Task: estimate the r2SCAN result for zinc diffusion by exchange with a vacancy in zirconium carbide in Fm$\bar{3}$m (substituting for Zr, as a complex with a vacant Zr site).
Answer: Bader charge of Zn (in the lowest state) 0.63 e, magnetic moment of Zn (in the lowest state) 0 μB, relaxation volume (in the lowest state) -4.9 Å³ and shortest Zn-C distance (in the lowest state) 2.18 Å

Q: What does r2SCAN on r2SCAN+rVV10 geometries give for a surface Zn atom (bonded to 3 S, and to Cl and Hf of the adsorbate; 0.5 Å below the adsorbate-free surface's top heavy atom) beside intact adsorbed HfCl4 on bare zinc-blende ZnS(110) (at a coverage of 0.82/nm²)?
A: The Bader charge of Zn (ground state) is 0.94 e and the Bader charge of Zn (with the core hole, counting its charge) is 1.44 e.